DFT results

LAK predicts that 2H-YCuO2 [P63/mmc] (+1.6% biaxial strain in the (10-10) plane) has a calculated band gap of 3.0 eV. Experiment gives unstrained YCuO2 (phase not stated) an optical gap of 3.5 eV.
LDA (VWN) predicts that Lu3GeSe2 [Immm] has a density of states within about 0.2 eV of the Fermi level of 0.262 states/eV per atom.
mTASK gives Hg2InAlI4 [P1] a calculated band gap of 2.8 eV.
r2SCAN gives NiIn2 [I4/mcm] a density of 8.592 g/cm³, a mean distance to the nearest neighbour of 2.701 Å, a lattice constant a of 6.315 Å, a lattice constant c of 5.589 Å and a mean distance from the Ni site to its 10 nearest neighbours of 2.720 Å.
r2SCAN+D3(BJ)-ATM gives Th2NAsO [P3m1] (biaxial ε∥ = +1%, (0001) plane) (remark: without LO-TO splitting) a highest zone-center phonon of 495 cm-1.
HISS gives Heusler ZrAu2In [Fm-3m] a calculated band gap of 0.0 eV.
HSE06 gives epsilon-Ti2N [P42/mnm] (-2% biaxial strain in the (110) plane) a calculated band gap of 0.0 eV.
PBEsol+DMFT predicts that AuPd2 [Immm] (with the lattice vectors of AuAg2) has a largest lasting moment of a d shell in the paramagnet of 0.113 μB, a largest instantaneous moment of a d shell of 0.676 μB and a mass enhancement of the quasiparticles of 1.199.